At the r²SCAN+rVV10 level, clinopyroxene NaFeGe2O6 (remark: not the ground state) shows a largest atomic spin magnetic moment of 4.045 μ_B. As measured, NaFeGe2O6 (C2/c) has an ordered moment of 2.55 μB (monoclinic pyroxene, for Fe, 1.6 K, incommensurate helical model, not yet saturated, neutron powder diffraction).
At the PET-OMat-S (machine-learned potential) level, ordered Ga0.5Al0.5Sb (space group Pca2_1) shows an enthalpy of formation of -0.04 eV per atom.
According to r²SCAN+rVV10+SOC, W substituting for As in Cu3AsS2Se2 (space group Fmm2) (1 in 4) has a density of states within about 0.4 eV of the Fermi energy of 0.249 states/eV per atom.
According to r²SCAN, Zn substituting for Al in Ga3AlP3Sb (space group Amm2) (1 in 4) has an a of 3.905 angstrom, a length of lattice vector b of 8.004 angstrom, a c-axis length of 11.38 angstrom, an average distance from the impurity site to the 4 nearest atoms of 2.438 angstrom and a volumetric strain based on volume per atom of -0.722 %.
At the r²SCAN level, a (0001)-oriented Y2Pt6P surface (space group R-3m) (5.7 Å thick layer) shows a mean distance to the closest neighbouring atom of 2.464 angstrom, a film thickness t from the outermost nuclear positions of 3.244 angstrom and a shortest interatomic distance of 2.336 angstrom.
At the r²SCAN level, MnRh6Al5 (space group Cmmm) shows a density of states within about 0.4 eV of the Fermi energy of 0.196 states/eV per atom, a degree of spin polarisation around EF of 15.21 % and a largest atomic spin magnetic moment of 4.027 μ_B.
According to HSE, BaPd8P2 (space group C2/m) has a theoretical energy band gap of 0.00 eV.
According to GGA-PBEsol, CaLa4Zn5 (space group P4/mmm) has a bulk modulus B of 47 GPa.
According to HSE, La2Ni2O5 (space group P4_2/m) has a bulk modulus B of 145 GPa.
At the optB88-vdW level, Nb6Mo5Al (space group Immm) shows a theoretical energy band gap of 0.00 eV.
At the GGA-PBEsol level, an isolated sheet of In4TeSe2S shows a theoretical energy band gap of 1.40 eV.
According to DFT-LDA, Ca4CdAg3 (space group Im-3m) has a theoretical energy band gap of 0.00 eV.
At the DFT-LDA level, a (0001) thin film of dihafnium selenide (~12 Å thick, outermost Hf replaced by Zr) shows a density of states within about 0.2 eV of the Fermi energy of 1.210 states/eV per atom.
According to GGA-PBEsol, neutral V_Pd in AuCu3-type YPd3 (32-atom host supercell, Pd-rich regime) has a ΔEf of 1.70 eV.
According to HSE, CmCd3O4 (space group Pm-3m) has a GH of 49.86 GPa, a Hill-averaged Young's modulus of 133.3 GPa, a largest atomic spin magnetic moment of 6.508 μ_B, a formation energy with respect to the Fm-3m phases of curium monoxide and CdO of -97.22 meV atom⁻¹, an isotropic Poisson ratio (VRH) of 0.336 and a longitudinal sound velocity vl (polycrystalline) of 4.640 km s⁻¹.
At the vdW-DF-C09 level, an isolated sheet of ordered ZrSe1.5Te0.5 (space group C2/m) (layer number N = 1) (remark: doubtful: it includes the strain energy of another functional's geometry) shows an enthalpy of formation of -1.19 eV per atom.